Computed values

[r²SCAN+D4] (112̄0) ordered In₀.₆Ga₀.₄P₀.₄As₀.₆ surface [No. 160], thickness t = 6.2 Å (remark: doubtful: it includes the strain energy of another functional's geometry): surface energy σ = 0.76 J/m2
[PBEsol] (001) ZnSnO₃ surface [No. 12], thickness t = 17.6 Å: surface energy σ = 0.69 J/m2
[PBEsol] (112̄0) Ga₁₃C₂ surface [No. 166], thickness t = 7.6 Å: surface energy σ = 1.04 J/m2
[r²SCAN] (110) D03 Mn₃Si surface, thickness t = 8.0 Å (remark: doubtful: it includes the strain energy of another functional's geometry): surface energy σ = 1.98 J/m2
[MACE-MPA-0 (machine-learned potential)] (010) TiSi₂ surface [No. 71], thickness t = 11.9 Å: surface energy σ = 1.93 J/m2
[r²SCAN] (112̄0) ordered In₀.₈Ga₀.₂P surface [No. 160], thickness t = 4.1 Å: surface energy σ = 0.57 J/m2
[PET-OMat-S (machine-learned potential)] (110) alpha-SnS surface [No. 62], thickness t = 7.6 Å: surface energy σ = 0.28 J/m2
[PBEsol] (112̄0) TaSiC₂ surface [No. 160], thickness t = 4.8 Å: surface energy σ = 2.12 J/m2
[MACE-MPA-0 (machine-learned potential)] Li3Ga2AlO6 [C2/m], (100) surface, 4.3 Å film: surface energy σ = 1.46 J/m2
[SevenNet-l3i5 (machine-learned potential)] AuCu2Sn3 [C2/m], (110) surface, 8.2 Å film: surface energy σ = 0.58 J/m2
[PET-OMAD-S (machine-learned potential)] (100) ordered W₀.₅Mo₀.₅N surface [No. 44], thickness t = 8.6 Å: surface energy σ = 1.97 J/m2
[WC] (100) orthorhombic Ag₃Sn surface, thickness t = 9.6 Å (remark: doubtful: it includes the strain energy of another functional's geometry): surface energy σ = 0.74 J/m2